DFT results

Compound & Space group & System & Theory & Remark & Result \\
\hline
the reaction AlH2(N(CH3)3)* → AlH(N(CH3)3)* + H* on Al-terminated Al3Ta(110) & - & - & rev-vdW-DF2 & this method missed its lab check; the saddle is mainly another motion than the bond's breaking; the top lies below the separated reactants or products & forward barrier Ea,fwd, referenced to the adsorbed reactant 0.46 eV \\
gas-phase negative ion formation via e⁻ + IrCl2Br → IrClBr⁻ + Cl & - & - & PBE0-D3(BJ)//ωB97X-D3(BJ) & not checked against measurements & thermodynamic energy threshold E_thr at 0 K -0.36 eV \\
a-In–Ga–Zn–O with cation ratio In:Ga:Zn = 3:1:2 & - & O atom (bonded to 1 In, 1 Ga and 1 Zn at 1.84 to 2.09 Å), defect-free, quenched sample 1 & DFT (r2SCAN) & such values missed their lab check; a learned potential made the glass & ¹⁷O quadrupolar coupling constant C_Q 5.55 MHz; electric-field-gradient (EFG) asymmetry η 0.58 \\
antipolar orthorhombic Pbca Hf0.5Zr0.5O2 with a silicon cation fraction of 3.12% & - & stress-free, one quasi-random Zr16Hf15SiO64 cell & r²SCAN+rVV10 & not checked against measurements & energy relative to the polar orthorhombic Pca2_1 phase -0.6 meV per formula unit \\
Ta2C (ditantalum carbide) & P-3m1, No. 164 & Ru substitutional on Ta, rich limits set by the pure elements or spontaneous vacancies, ignoring other compounds & optB86b-vdW on r²SCAN geometries & not checked against measurements & solution energy of Ru under Ta-rich conditions, relative to bulk Ru 1.63 eV; solution energy of Ru under C-rich conditions, relative to bulk Ru 0.63 eV \\
oxidation of the Ge–Si bond in the SiGe cluster model Ge(SiH3)(OH)2-SiH3 by Br2 in aqueous solution & - & 3 further explicit waters, etchant at 1 mol/L, one-step oxidation & LC-ωPBE-D3(BJ)/SMD//B3LYP-D4 & this method missed its lab check & G_rel of the reactant complex (RC) at 25 °C, with the infinitely separated reactants set to zero 24.5 kJ mol⁻¹; Gibbs free energy of the transition state (Ge–Br and Si–Br formation, Ge–Si and Br–Br cleavage) relative to the separated reactants at 25 °C 100.0 kJ mol⁻¹; G_rel of the product complex (25 °C, reference: infinitely separated reactants) -285.1 kJ mol⁻¹ \\
gas-phase formation of CH3N(CH3)SiH2SiH3 and H2 from SiH3N(CH3)2 and SiH4 by silylation & - & - & transition-state theory with Eckart tunneling on PBE0-D3(BJ)//ωB97X-D3(BJ) & not checked against measurements & decadic logarithm of the reaction rate constant in cm³ per molecule per second at 100 °C in the high-pressure limit -41.5; decadic logarithm of the reaction rate constant in cm³ per molecule per second at 200 °C in the high-pressure limit -35.7; decadic logarithm of the reaction rate constant in cm³ per molecule per second at 300 °C in the high-pressure limit -31.9; decadic logarithm of the reaction rate constant in cm³ per molecule per second at 400 °C in the high-pressure limit -29.1 \\
a bilayer of MoSSe (Se-Mo-S from the bottom) on MoSSe (S-Mo-Se from the bottom) in AbA CbC stacking & - & sites lettered from the bottom, anions in capitals & DFT-LDA & not checked against measurements & Ev vs. top-surface vacuum level -6.132 eV; E_CBM − E_vac (top side) -4.748 eV \\
I in place of one Pd atom 3.9 Å below the Pd(100) surface & - & - & BEEF-vdW on rescaled rev-vdW-DF2 geometries & the same calculation in rev-vdW-DF2 missed its lab check on pure metals & substitution energy of I for Pd (I referenced to gas-phase HI minus ½ H2, Pd to solid Pd) 0.20 eV \\
wurtzite AlN with Be on 4.17% of the cation sites and Zr on 4.17% of the cation sites & - & stress-free, one quasi-random Al44Be2Zr2N48 cell & DFT (r2SCAN) & not checked against measurements & a-axis lattice parameter 3.121 Å; c 4.976 Å \\
monolayer of SnSe isostructural with SnS & - & at +4% biaxial strain, uniform polarization reversal at fixed lattice, at the transition state & r²SCAN+rVV10 & not checked against measurements & d_min(Sn–Se) for Sn with CN = 5 2.67 Å; maximum Sn-Se distance for Sn with 5 neighbors 3.55 Å \\
Cp adsorbed on Al-terminated γ-TiAl(110) & - & - & optB88-vdW//rev-vdW-DF2 & the same calculation in rev-vdW-DF2 missed its lab check & formation energy ΔEf with respect to gaseous CH4 and H2 5.24 eV \\